DFT results

K2S2O8 (space group P-1)
functional: DFT (r2SCAN)
valence-band separation E_v1 − E_v2: 0.04 eV